Computed values

According to PBEsol ΔSCF on r²SCAN+rVV10 geometries, an O atom (bonded to N, and to Si of the surface) of intact adsorbed NO on bare Pnma-NiSi(010) (shortest cell edge along b) (surface concentration Γ = 0.89 nm⁻²) (remark: its lab check passed, but had no case like this; the thin slab distorts; the surface is metastable, as it has a lower form; at best metastable, as a reacted form is lower) has a BE(O 1s) relative to the Fermi edge with single-line experimental calibration of 531.26 eV.

At the rev-vdW-DF2 level, the band of the Si-N stretch of NH2 bonded to Si (mixed with the motion of the slab's own bonds; one mode per cell) at the reacting site before the step N-H* + SiH3(NiPr2) → N-SiH3* + HNiPr2 on β-Si₃N₄(0001) functionalized with NH₂ at 6.0/nm² and NH at 6.0/nm² (1.5 nm² per periodic cell) (remark: not checked against measurements) shows an infrared intensity per cell for polarization perpendicular to the surface of 16 km/mol.

At the r²SCAN+rVV10 level, the reaction Ge-S + HF → Ge-F + H-S of one molecule with one Ge-S bond in amorphous phase of GeS₂ (TS for attack on Ge with 4 S ligands, at one bond of length 2.25 Å selected for a low transition state, leaving S attached to 2 Ge at 104° relative to the bond) (remark: a learned potential made the glass; other bonds change too; the highest of 2 saddles; a higher saddle may lie on the way) shows a Ge(attacked)–S(leaving) distance of 3.21 angstrom, a distance of the molecule's fluorine atom from the attacked germanium atom of 3.46 angstrom, a distance of the transferred hydrogen atom from the molecule's fluorine atom of 0.95 angstrom and a distance between the leaving S and the transferred H of 3.43 angstrom.

At the LAK on r²SCAN geometries level, amorphous In-Zn-O with In:Zn = 1:1 (pristine structure) (remark: such values missed their lab check, which had only other elements; a learned potential made the glass) shows a site-averaged absolute QCC (C_Q) of In-115, mean across 4 quenched structures of 200 MHz, a mean absolute ¹¹⁵In quadrupolar coupling constant C_Q (minimum of 4 quenched samples) of 195 MHz, an average magnitude of the ¹¹⁵In quadrupole coupling constant C_Q, highest of 4 melt-quenched structures of 203 MHz and a scatter (1σ) of the mean size of the quadrupole coupling C_Q of ¹¹⁵In (over 4 quenched samples) of 4 MHz.

At the DFT (r2SCAN) level, Pd_Cu at the (111) intrinsic stacking fault in Cu (space group Fm-3m) (remark: not checked against measurements) shows a ΔE_seg (site adjacent to the fault plane, nearest position, negative = segregation favored) of 0.004 eV and a ΔE_seg (most favorable site near the fault, negative = segregation favored) of -0.005 eV.

According to rev-vdW-DF2//r²SCAN+rVV10, the reaction Cl(g) → Cl(surface) on Cl-adsorbed GaAs(110) (θ = 17.7 Cl/nm², initially adsorbate-free surface) (1.35 nm² slab cell) (remark: r2SCAN+rVV10 missed its lab check on metals; a rebuilt layer, which a real surface needn't reach) has a coverage-averaged reaction energy, 0 → this coverage of -2.81 eV.

At the r²SCAN+rVV10//PBE0-D3(BJ) level, the gas-phase reaction Sc2Br6 → 2 ScBr3 (remark: not checked against measurements) shows a ΔH_diss(298 K) of 194.0 kJ/mol.

According to transition-state theory on r²SCAN+rVV10, the reaction C=C + HF → C(F)-CH of one molecule with one C=C bond in hydrogenated amorphous carbon (a-C:H) with 36% H (modelled as C96H54) (at one 1.37 Å bond picked for a low product, with the attacked C bonded to 1 H and 2 C, and the double bond's other C to 3 C at angles of 108° and 127° to the bond) (remark: not checked against measurements; the glass is a bond-switching model; may be several orders of magnitude too high; no tunnelling or back reaction) has a log10 of the rate constant in s⁻¹ from the pre-reaction complex at 25 °C of -27.5 and a base-10 logarithm of the per-bond reaction rate in s⁻¹ under equilibrium with the gas phase (p = 1 bar, T = 25 °C) of -27.8.

According to DFT (r2SCAN), interstitial H in amorphous Sn-Zn-O with an Sn/Zn atomic ratio of 1/2 (hydroxyl form, q = +1, O bound to Zn/Sn at 1.99/2.10 Å, next-closest O to H 2.09 Å away) (remark: a learned potential made the glass; this method's wavenumbers just missed their lab check) has a harmonic ν(O-H) of 3542 cm⁻¹, a d(O–H) of 0.976 angstrom and a Bader charge of the hydrogen atom of 0.60 e.

According to RPBE on rescaled PBEsol geometries, the step along [001] on the (110) surface of Ag (space group Fm-3m) (unreconstructed, one layer high, from the vicinal (650) surface with terraces 15.8 Å wide) (remark: rough, as it depends on the slab's thickness; such dipoles came out smaller than the few measured ones) has a step dipole moment per repeat unit (positive when it reduces the work function) of 0.056 D.

At the r²SCAN on r²SCAN+rVV10 geometries level, the reaction Si-F + HCl → Si-Cl + HF of one molecule with one Si-F bond in fluorosilicate glass (SiOF) with 7% F (modelled as Si36F8O68) (at one 1.58 Å bond picked for a low transition state, with the attacked Si bonded to F at 1.58, O at 1.60, O at 1.61 and O at 1.61 Å, and the leaving F to 1 Si) (remark: barely checked against measurements; the glass is a bond-switching model; probably about 0.2 eV too low, to judge by coupled cluster on molecules) shows a relative TS energy ΔE_TS (w.r.t. the gas-phase reactant and guest-free glass) of 1.67 eV and an activation barrier ΔE‡ referenced to the molecule's most stable precursor state at the bond of 1.65 eV.

According to optB86b-vdW, a parallel bilayer of BN sliding from Ab Bc to Ab Ca stacking (under a vertical pressure of 8 GPa, sites lettered from the bottom, anions in capitals) (remark: not checked against measurements; sensitive to the choice of valence shells) has a shear domain wall energy γ_DW from the Frenkel-Kontorova model of 1.265 eV/nm, a line energy of a tensile domain wall in the Frenkel-Kontorova model of 2.026 eV/nm and a tensile domain wall thickness in the FK model of 6.16 nm.

According to ωB97M-V//r²SCAN+rVV10, the reaction MoO2Br2 → MoO2Br* + Br* on hydroxylated m-ZrO₂(-111) surface (4.5 bridging OH/nm²) (in-plane cell area 1.33 nm²) (remark: r2SCAN+rVV10 missed its lab check on barriers; an approximate top, which may be no true saddle; an unconfirmed saddle; includes a rearrangement of the surface; the adsorbed molecule has a nearly broken bond) has an activation barrier from the adsorbed state of 0.05 eV.

At the DFT (r2SCAN) level, interstitial O in amorphous In-Ga-O with an In/Ga atomic ratio of 1/2 (O_a–O_b peroxo species when q = 0, r(O_a–Ga) = 2.00 Å, r(O_a–In) = 2.27 Å, r(O_b–Ga) = 1.91, 2.02 Å) (remark: a learned potential made the glass; not checked against measurements, and a related check on crystals missed; one site in one model) shows a trap level E_t − E_v (0/-2) of 0.89 eV.

At the PBEsol on rescaled r²SCAN geometries level, a free-standing 2.97 nm thick (101) film of WSi2 (space group I4/mmm) (30 atomic layers, both faces Si-terminated and cut 0.99 Å above the next W layer, 300 K, current along [1-1-1]) (remark: not checked against measurements) shows a ballistic conductance per unit width of 9.51 G₀/nm, a Sharvin conductance per unit cross section G_Sh/A of 0.248 ×10¹⁵ S/m², a ballistic conductance per area normalized to the bulk value of 1.48 and a ratio of electrical conductivity to that of the bulk for a common constant relaxation time of 0.677.

At the HSE06 on r²SCAN geometries level, an O atom (bonded to 2 Ga and 2 Zn at 1.86 to 2.22 Å) in amorphous Ga-Zn-O with Ga:Zn = 1:1 (pristine, quenched model 2) (remark: such values missed their lab check; a learned potential made the glass) shows a NQCC C_Q for ¹⁷O of -3.55 MHz.

According to r²SCAN ΔSCF, an O atom (neighbours Ga at 1.90 Å (which has 4 O), Ga at 1.92 Å (5 O), In at 2.07 Å (5 O)) in amorphous In-Ga-O with In:Ga = 1:1 (pristine, quenched model 1) (remark: not checked against measurements; a learned potential made the glass) has an oxygen 1s core-level binding energy minus its mean value in the film without defects of 0.00 eV.

At the TASK on r²SCAN geometries level, heavily cadmium-doped InAs (F-43m, 1.1×10²¹ dopant atoms/cm³ on 6.25% of the indium sites) (ordered doping with neutral centers, lattice parameters constrained to undoped r2SCAN+rVV10 values, excluding spin-orbit coupling) (remark: not checked against measurements) shows a doping-induced valence band edge shift (aligned at the host cores) of 0.122 eV, a valence-band-edge spectral weight after doping of 97 %, a fraction of the valence band edge state on cadmium of 3.2 %, a conduction-band shift ΔE_c relative to the undoped crystal, aligned at the host cores of 0.140 eV, a CBM spectral weight of 98 % and a projection of the CBM state onto Cd of 2.7 %.

According to PBE0-D3(BJ)//ωB97X-D3(BJ), gaseous InCl(OtBu) (name: (tert-butoxo)chloroindium) (remark: not checked against measurements) has a vertical ionization energy of 8.26 eV, an EA_v of 2.19 eV, an EA (adiabatic) of 2.85 eV and a VDE of the anion of 3.34 eV.

According to r²SCAN (VASP), Ge_P at the (111) intrinsic stacking fault in InP (space group F-43m) (in the q = -1 charge state) has a Bader charge of Ge at the site nearest the fault plane of -0.5 e, a minimum Ge–In separation for the site nearest the fault plane of 2.566 angstrom, an off-center displacement of Ge at the site closest to the fault plane of 0.01 angstrom, a Bader charge of Ge far from the fault of -0.5 e, a shortest nearest-neighbour distance d(Ge–In) at a site remote from the fault of 2.563 angstrom and an off-center displacement of Ge far from the fault of 0.00 angstrom.

At the transition-state theory on r²SCAN+rVV10 level, the reaction SiHCl3(g) → SiHCl2* + Cl* (dissociative adsorption) at the two atoms of one dimer (bare Ge and bare Ge) on (001)-(2×1) surface of Si₀.₇₅Ge₀.₂₅ strained to silicon (−1.0%), hydrogen-terminated away from the reaction site (in-plane supercell area 2.36 nm²) (remark: this method missed its lab check on barriers; one random arrangement of the alloy) shows a log10 of the surface reaction rate constant in s⁻¹, starting from the adsorbed state, at 800 °C of 9.9 and a log10 of the surface reaction rate constant in s⁻¹, starting from the adsorbed state, at 1000 °C of 10.1.

According to PBE0-D3(BJ), the gas-phase reaction [Zn(NiPr2)2]2 → 2 Zn(NiPr2)2 (remark: not checked against measurements) has an enthalpy of dissociation at 298 K of 81.6 kJ/mol and a reaction entropy at a temperature of 298 K and a pressure of 1 bar of 250 J/(mol K).

At the scalar-relativistic CCSD(T) level, a single gas-phase pair of neutral He and Os atoms (pair energy minus the sum of the isolated-atom energies, lowest state found) (remark: not checked against measurements; lacks spin-orbit coupling, which matters here) shows an interatomic potential at 2 Å of 0.791 eV, an interatomic potential at 2.2 Å of 0.514 eV, an interatomic potential at 2.4 Å of 0.321 eV, an interatomic potential at 2.6 Å of 0.191 eV, an interatomic potential at 2.8 Å of 0.108 eV and an interatomic potential at 3 Å of 0.058 eV.

At the DFT (r2SCAN) level, the CSL Σ=3 asymmetric tilt boundary in fcc Al, with (55-7) of one grain facing (-1-13) of the other and a common [1-10] tilt axis (remark: this method missed its lab check; a lower structure may exist) shows an excess energy of the grain boundary per unit area of 0.518 J/m^2 and an area-normalised excess volume of 0.31 angstrom.